- triclinic C₂FeMgO₆ in P1̄, #2: r2SCAN+U shifted to the HSE06 gap refractive index n (λ → ∞) 1.73, high-frequency dielectric constant ε∞ 3.00, real part of the complex refractive index at 589 nm 1.75, long-wavelength Δn 0.219, Δn at 589 nm 0.233, νd 50
- monoclinic Pd₂SnSr₂ in C2/c, #15: DFT (r2SCAN) C44 19.0 GPa, C55 28.8 GPa, C66 23.8 GPa, C15 -7.9 GPa, C25 2.1 GPa, C35 -5.2 GPa